DFT results

When an O atom (bonded to 3 In and 1 Ga; 2.81 Å from the defect) at an O vacancy (charge 0; the missing O was bonded to 3 In and 1 Ga; nearest metals In at 1.7 Å, Ga at 1.7 Å, In at 2.6 Å, In at 2.8 Å and In at 3.5 Å) in amorphous indium gallium zinc oxide with an atomic ratio of In:Ga:Zn = 3:1:1 is calculated with DFT (r2SCAN) (remark: such values missed their lab check; a learned potential made the glass), the ¹⁷O NMR quadrupolar coupling parameter C_Q is -2.82 MHz and the quadrupole asymmetry parameter η is 0.77.
We ran HSE06 on r2SCAN geometries on an In atom (bonded to 6 O; 3.62 Å from the defect) at interstitial H (charge -1; as H on metal; nearest metals Zn at 1.7 Å, In at 1.9 Å, Zn at 2.5 Å, Zn at 3.2 Å and In at 3.3 Å) in amorphous indium-zinc oxide (1:1 In:Zn) (remark: such values missed their lab check, which had only other elements; a learned potential made the glass; usually not the lowest form at this charge) and found that its ¹¹⁵In quadrupolar coupling constant C_Q is 27 MHz.
We ran ωB97X-D3(BJ) (ωB97X-V for some structures) on the gas-phase reaction MoOF4 + cyclo[NHSiH2NHSiH2] → Mo(cyclo[NSiH2NHSiH2])(OH)F4 (second reactant: a molecular model of a silazane ring of two Si; surface modeled: silicon nitride) (remark: a structure keeps a stray imaginary mode) and found that its change in entropy from reactants to products at 298 K and 1 bar is -168.6 J/(mol K) and its change in zero-point energy on reaction is 5.3 kJ mol⁻¹.
We ran hybrid DFT (HSE06) on YAuSi (P6_3/mmc, no. 194) (r2SCAN-relaxed structure) and found that its specific Sharvin conductance, (0001) plane is 0.364 ×10¹⁵ S/m², its specific Sharvin conductance, (10-10) plane is 0.319 ×10¹⁵ S/m², its specific Sharvin conductance, (11-20) plane is 0.314 ×10¹⁵ S/m² and its specific Sharvin conductance, (10-11) plane is 0.328 ×10¹⁵ S/m².
We ran scalar-relativistic Hartree-Fock on the Si + Ti system (two neutral atoms in free space) (head-on approach along the lowest potential curve found, at the stated c.m. energy) (remark: not checked against measurements) and found that its distance of closest approach at 3 eV is 1.836 Å, its distance of closest approach at 10 eV is 1.503 Å, its distance of closest approach at 30 eV is 1.215 Å, its distance of closest approach at 100 eV is 0.935 Å, its distance of closest approach at 300 eV is 0.676 Å and its distance of closest approach at 1000 eV is 0.4381 Å.
We ran DD-PBE0 on HSE06 geometries on V(Zn)-In(Zn) in zincite (ZnO) (charge 0, spin 1/2, about C1 symmetry, nucleus: Zn with 4 O at 1.92 to 2.01 Å, 2.01 Å from the atom with the most spin) (remark: the isotropic part lacks core polarization) and found that its isotropic part of the zinc-67 hyperfine coupling is -17.4 MHz and its axial hyperfine parameter b(⁶⁷Zn) (where A∥ = a + 2b) is 2.25 MHz.
When a surface Co atom (bonded to 7 Si, and to Si of the adsorbate; 0.5 Å below the adsorbate-free surface's top heavy atom) beside reacted SiH3(NEt2) (split into C4H12NSi (on Co and Si) and H (on Co and Si)) on clean CoSi2(111) surface with Si–Co–Si trilayer termination (surface coverage 0.91 nm⁻²) is calculated with r2SCAN+rVV10 (remark: other products may be lower), the length of the shortest cobalt–silicon bond is 2.22 Å, the longest Co–Si bond length is 2.43 Å and the distance from surface Co to the bonded Si atom of the adsorbate is 2.25 Å.
When the gas-phase reaction Ru(CO)4(PH3) → Ru(CO)4 + PH3 is calculated with ωB97M(2)//PBE0-D3(BJ) (remark: this method missed its lab check), the bond dissociation enthalpy (BDE) at 298 K is 131.4 kJ mol⁻¹.